Simulation summary

amorphous SiO2 with 4.1 OH per 100 Å² of surface, reaction SiMe(NMe2)3 → SiC7H21N3(H)* (in which the surface's O-H bond parts, with what it took from the surface in brackets; SiMe(NMe2)3 = tris(dimethylamino)(methyl)silane), 1.45 nm² cell by ωB97M-V//r2SCAN+rVV10 (remark: r2SCAN+rVV10 missed its lab check on barriers; one patch of a glass that a learned potential made; the reference surface relaxed to a lower form; the slab has a lower form) => transition-state energy relative to the separated reactants -0.92 eV
clean W(110) surface, reaction HfCl4 → HfCl3* + Cl* at a full inhibitor layer of butanoic acid (bound by nPrCOOH → C4H7O* + O* + ½ H2; 4.0 per nm²), 1.48 nm² cell by r2SCAN+rVV10 (remark: not checked against measurements; a lower path may exist; from a constrained structure, not a true saddle; the inhibitors move aside, over an unknown barrier; the top may be a constrained point on the way into the layer) => transition-state energy relative to the separated reactants -0.65 eV, shift of the transition-state energy by the inhibitor, inhibited less uninhibited surface, each at its best site 2.37 eV